First-principles data

crystal  symmetry  case  theory  result
Na₂MgCrO₄  Pc  -  r2SCAN+U  cell volume per atom 13.4 Å³ per atom
NaGa3SnP4  P3m1  temperature: 300  Boltzmann equation in r2SCAN+rVV10  BTE-calculated mean phonon thermal conductivity κ_ph at room temperature using the r²SCAN functional 8.89 W/(m·K); smallest principal value of the lattice thermal conductivity tensor at room temperature from r²SCAN with van der Waals interactions 1.81 W/(m·K); κ_L,max/κ_L,min (r2SCAN+vdW, 300 K) 6.8; mean relative phonon linewidth at room temperature (dispersion-corrected r2SCAN) 1.0 %; coherence fraction κ_C/(κ_P + κ_C) at room temperature from r2SCAN BTE calculations 0.77 %